## amorphous InGaZnO4, In atom (bonded to 5 O; to 6 O without the defect; 2.32 Å from the defect) at an O vacancy (charge 0; the missing O was bonded to 3 In and 1 Ga; nearest metals Ga at 1.8 Å, In at 2.0 Å, In at 2.3 Å, In at 2.6 Å and Ga at 3.6 Å)
HSE06 on r2SCAN geometries results
remark: such values missed their lab check, which had only other elements; a learned potential made the glass; it may ionize in a larger cell
C_Q(¹¹⁵In): 271 MHz